DFT results

| Formula | Symmetry | System | Method | Remark | Result |
|---|---|---|---|---|---|
| ZnCd2SSe2 | No. 8 | Se_S⁰, cell size N_atoms = 30 | PBE | - | mean radial displacement of the defect's first coordination shell (positive outward) 0.092 angstrom; largest displacement magnitude among host-lattice atoms 0.114 angstrom |
| MnAu2Al | Fm-3m | (110) surface, 8.9 Å film | PBE | doubtful: it includes the strain energy of another functional's geometry | surface energy γ 1.1 J/m^2 |
| Zr2Ti2Te3Se5 | - | two-dimensional (2D) nanosheet | PBEsol | - | mixing enthalpy ΔH_mix with respect to ZrTiSe4 and ZrTiTe4 in the same 2D structure 5.036 meV atom⁻¹ |
| lanthanum tritelluride | No. 63 | - | LDA | - | volume per atom 31 A^3/atom |
| BiSbSe2Te | No. 160 | two-dimensional (2D) nanosheet, 1 monolayer | MACE-MPA-0+D3(BJ) (machine-learned potential) | - | E_f -0.2 eV per atom |
| beta-GaAlO3 | C2/m | N substituting for O (next to 3 Al and 1 Ga), 16.7% N | LDA | doubtful: the moment doesn't fit the electron count, so bands are partly filled on this k-mesh | net μ_spin per cell 0.835 μB; max. atomic spin moment m_s 0.198 μB |
| wurtzite gallium nitride | No. 186 | (10-10) surface, slab thickness = 5.5 Å | optB86b-vdW | doubtful: it includes the strain energy of another functional's geometry | surface energy γ 1.8 J/m^2 |
| NiPdPt4Ge3 | Pm | - | r2SCAN | doubtful: it includes the strain energy of another functional's geometry | mixing enthalpy with respect to Amm2 Pd2Pt4Ge3 and Amm2 Ni2Pt4Ge3 3.096 meV atom⁻¹ |